Calculated properties

- potassium praseodymium sulfide (KPrS2) in R-3m, rhombohedral: r²SCAN (remark: doubtful: the cell isn't fully relaxed) calculated bandgap energy 0.00 eV
- YAl intermetallic in Cmcm, orthorhombic, (001) slab, 4.4 Å film: HSE12+SOC calculated bandgap energy 0.00 eV
- HfPd2Cu in Pmmn, Zr substituting for Hf, 1 in 8: HSE density of states N(E) averaged over approximately E_F ± 0.4 eV 0.326 states/eV per atom
- MnFe2Al3 intermetallic, thin film exposing the (101) face, about 8 Å thick ({310} on the underlying cubic axes), with Ga for the outermost Al: AM05 work function 3.96 eV
- TiTaCr4 intermetallic in F-43m, cubic, Ti_Cr^0 center, 24-atom cell: HSE density of states N(E) averaged over approximately E_F ± 0.4 eV 0.382 states/eV per atom
- MoTaAs3 in C2/m: MACE-MPA-0 (machine-learned potential) Debye temperature from elastic wave velocities 359.1 K
- ZrPtSi2 in Cmcm: HSE density of states N(E) averaged over approximately E_F ± 0.4 eV 0.189 states/eV per atom
- hafnium zirconium niobium nitride (HfZrNb2N4) in P3m1, trigonal: r²SCAN+D3(BJ)-ATM ΔE_f -1.61 eV/atom
- lanthanum aluminum tantalum oxide (LaAlTa2O8) in Cm, monoclinic: DFT-LDA calculated width of the largest electronic gap close to E_F 3.276 eV, calculated E_LUMO − E_HOMO 3.276 eV
- HgZnC4N4S4 in P1, triclinic, V_N^0 center, 28-atom cell: HSE calculated width of the largest electronic gap close to E_F 1.413 eV, calculated E_LUMO − E_HOMO 1.328 eV, net μ_spin per cell 1 Bohr magnetons, largest single-site spin moment (m_max) 0.299 Bohr magnetons
- hafnium ruthenium silicide (HfRuSi) in Pnma, orthorhombic: vdW-DF-cx (remark: doubtful: it includes the strain energy of another functional's geometry) ΔE_f -0.91 eV/atom
- U2N2Te in I4/mmm, tetragonal, (101) slab, 7.3 Å film: GGA-PBEsol density of states N(E) averaged over approximately E_F ± 0.2 eV 1.765 states/eV per atom, spin polarization near E_F 99.47 %, largest single-site spin moment (m_max) 1.541 Bohr magnetons
- SrTiSi2O7 in Cmcm, orthorhombic, Sb_Si center, 1 in 8: r²SCAN+rVV10 energy of substitution 6.58 eV
- CaPdBi intermetallic in Pnma, orthorhombic, (100) slab, 11.1 Å film: HSE calculated bandgap energy 0.00 eV
- PtCuAl6 intermetallic in Pmmm, orthorhombic: GGA-PBEsol density of states N(E) averaged over approximately E_F ± 0.4 eV 0.325 states/eV per atom
- titanium zinc antimonide (Ti8ZnSb2) in P-1, triclinic, Zn_Ti^0 center (site 1 of 4), 33-atom cell, from the pure elements: optB88-vdW (remark: doubtful: it includes the strain energy of another functional's geometry) formation energy 0.17 eV
- rubidium cobalt oxide (RbCo3O6), thin film exposing the (010) face, about 13 Å thick (on the ordered crystal's own axes): GGA-PBEsol a-axis length 4.838 angstrom, lattice parameter b 6.761 angstrom, mean nearest-neighbor separation 1.928 angstrom, vertical height h between the lowest and highest atoms 11.08 angstrom
- In3AlN3As in Pm, monoclinic, P_As center, 1 in 4: DFT-LDA (remark: doubtful: it includes the strain energy of another functional's geometry) energy of substitution -0.42 eV
- SrLa2 intermetallic, thin film exposing the (110) face, about 8 Å thick, with Ba for the outermost Sr: WC density of states N(E) averaged over approximately E_F ± 0.2 eV 1.611 states/eV per atom
- GaAl4P4As in Cm, monoclinic, (010) slab, 3.9 Å film: PBEsol+D3 conduction band minimum below the vacuum level 3.80 eV
- manganese in I-43m, cubic, vanadium at a substitutional site (site 1 of 4), 1 in 29: r²SCAN (remark: doubtful) density of states N(E) averaged over approximately E_F ± 0.4 eV 0.866 states/eV per atom, spin polarization near E_F 1.24 %, net μ_spin per cell 28.29 Bohr magnetons, largest single-site spin moment (m_max) 3.907 Bohr magnetons
- barium zirconium molybdenum oxide (Ba2ZrMoO6) in I4/mmm, tetragonal, V_Ba^0 center, 30-atom cell, from the pure elements: WC (remark: doubtful: it includes the strain energy of another functional's geometry) formation energy 4.56 eV
- GdNbO4 in C2/c, Re substituting for Nb, 1 in 4: LDA+U net μ_spin per cell 30 Bohr magnetons, largest single-site spin moment (m_max) 6.876 Bohr magnetons
- Al6SO2Se6 in Imm2, orthorhombic: MACE-MPA-0 (machine-learned potential) bulk modulus B_0 31 GPa
- Sr2CaAg2Al7 in C2/m: r²SCAN density of states N(E) averaged over approximately E_F ± 0.4 eV 0.380 states/eV per atom
- Rh2Cu3Ni3Pd4 intermetallic in I4/mmm, tetragonal: GGA-PBEsol (remark: doubtful) density of states N(E) averaged over approximately E_F ± 0.4 eV 1.219 states/eV per atom, spin polarization near E_F -20.04 %, E_mix (ref. RhNi3Pd2 and RhCu3Pd2, both P4/mmm) -1.172 meV/atom
- lithium thiophosphate in Pmn21, orthorhombic, Br_S center (site 2 of 3), 1 in 16: rMS-RPBEl (remark: doubtful: it includes the strain energy of another functional's geometry) energy of substitution 0.61 eV
- LiLuSTe in P3m1, (11-20) surface, 6.1 Å film: HSE γ_surf 0.64 J m-2
- TiSi3C4 in P3m1, trigonal: DD-r²SCANH calculated width of the largest electronic gap close to E_F 1.581 eV, calculated E_LUMO − E_HOMO 1.581 eV
- Pd8SbP2 in C2/m, monoclinic: HSE density of states N(E) averaged over approximately E_F ± 0.4 eV 0.287 states/eV per atom
- CeZn2Al2 intermetallic in I4/mmm, tetragonal: GGA-PBEsol a-axis length 4.150 angstrom, unit cell dimension c 10.73 angstrom
- InAl4P4Sb in R3m: HLE17 calculated width of the largest electronic gap close to E_F 1.245 eV, calculated E_LUMO − E_HOMO 1.245 eV